Simulation summary

Al2B3As3Sb2 in Imm2 by rev-vdW-DF2 → density of states within about 0.2 eV of the Fermi level 0.075 states/eV per atom
ZrNbTaAu2 in Cmcm by HSE12 → volume 18 Å³ per atom